Simulation summary

Crystal, System, Method, Remark, Result
B on Si's site near the interface of SiO2 on the polar faces of 4H-SiC, "1.5 Å into the amorphous SiO2 from interface 2, the C face, (000-1), of 4H-SiC against SiO2, at a site bonded to 1 C + 3 O", DFT-HSE06, one site in one model, "net spin moment (charge state 0) 1 μB; length of the B atom's shortest bond, to O (charge state 0) 1.362 Å; intrinsic atomic orbital (IAO) charge of the B atom (charge state 0) 0.68 e; largest Hirshfeld spin of one atom, on C (charge state 0) 0.56 μB"
an O vacancy with added 2 F near the interface of monoclinic HfO2(001) on amorphous SiO2, 2.0 Å into the amorphous SiO2 from interface 1, DFT-HSE06, one site in one model, net spin moment (charge state 0) 0.00 μB